crystal; symmetry; case; theory; remark; result
Sn₃Si₁₁; I4̄m2; -; DFT-PBEsol; without LO-TO splitting; highest zone-center phonon 470 cm⁻¹
Nb₂CrMn₃; P4/mmm; -; DFT-r2SCAN; -; "lattice constant a 2.969 Å; lattice constant c 8.940 Å; density 8.483 g/cm³; mean distance to the nearest neighbour 2.548 Å; mean distance from Cr to its 8 nearest neighbours 2.492 Å"
CdHgSTe; Cm; [010]–[001] shear strain: +1.2%; Stillinger-Weber (force field); -; lowest optical phonon at the zone centre (negative if imaginary) 49.20 cm⁻¹
Y2C3N6; C2/m; -; PBE0; -; computed band gap 4.32 eV
KBaHgBi; F4̄3m; -; DFT-PBEsol; -; volume 35.3 Å³ per atom
La₂Ni₂GeP; P6̄m2; -; MACE-MPA-0 (machine-learned potential); -; "shear modulus (Hill average) 31.70 GPa; Young's modulus (Hill average) 84.52 GPa; elastic constant C11 136.0 GPa; elastic constant C12 78.91 GPa; elastic constant C13 51.73 GPa; elastic constant C33 128.4 GPa"
Ta₃ZrN₄; P6̄m2; -; DFT-r2SCAN; -; density of states within about 0.2 eV of the Fermi level 0.263 states/eV per atom
Zn₂SnTe₄; I4̄; -; DFT-r2SCAN; -; formation energy -0.39 eV per atom